Within r2SCAN+rVV10 with HSE06 band edges, Ca₄As₂O(001) (I4/mmm) covered by BaHBr(001) (P4/nmm) is found to have a valence band lineup (BaHBr measured from Ca₄As₂O) of -1.91 eV and a conduction band lineup (BaHBr measured from Ca₄As₂O) of 0.310 eV.